crystal, space group, case, functional, volume [Å³/atom]
GeSiN2O, Cm, under biaxial strain of -1.5% in the (001) plane, GGA-PBEsol, 12